freestanding (100)-oriented monoclinic Hf$_{0.5}$Zr$_{0.5}$O$_2$ (P21/c) thin film with a thickness of 7 cation layers, plane-by-plane Hf/Zr ordering, uncovered surfaces by PBEsol on r2SCAN+rVV10 geometries (remark: not checked against measurements) → E$_{surf}$ (mean of both faces) 1.92 J/m^2, energy with respect to the bulk monoclinic (P21/c) phase 470.0 meV per cation, absolute vacuum-level difference between the two surfaces 0.19 eV
unsupported (001) nanosheet comprising 3 cationic layers of orthorhombic Pca21-HfO$_2$, polar c axis, OH⁻ groups added to the positive face and H⁺ ions to the negative face, 1 of each per 26 Å² surface cell by PBEsol on r2SCAN+rVV10 geometries (remark: not checked against measurements) → E$_{surf}$ (mean of both faces, relative to the crystal and free H2O at 0 K) 1.25 J/m^2, energy with respect to the bulk monoclinic (P21/c) phase and isolated H$_2$O at 0 K 744.2 meV per cation, bulk energy of the parent phase with respect to monoclinic P21/c bulk 60.0 meV per cation, H$_2$O uptake energy of the bare film, normalised to the number of charge pairs placed on its faces (negative if favourable) -3.436 eV
unsupported (100) nanosheet comprising 6 cationic layers of orthorhombic Pca21-ZrO$_2$, polar c axis, coverage of 1 NH$_3$ per 26 Å² on each face by PBEsol on r2SCAN+rVV10 geometries (remark: not checked against measurements) → E$_{surf}$ (mean of both faces, relative to the crystal and free NH3 at 0 K) 0.73 J/m^2, energy with respect to the bulk monoclinic (P21/c) phase and isolated NH$_3$ at 0 K 247.4 meV per cation, bulk energy of the parent phase with respect to monoclinic P21/c bulk 52.3 meV per cation, E$_{ads}$ per NH$_3$ on the clean slab (negative if exothermic) -1.170 eV